Calculated properties

At the DFT (r2SCAN) level, As substituting for Ni (site 2 of 2) in La4Ni3O8 (space group I4/mmm) (1 in 6) shows a lattice constant a of 3.994 Å, a lattice constant c of 26.14 Å, a mean distance from the doped site to its 4 nearest neighbours of 2.072 Å and a change in volume per atom of 2.542 %.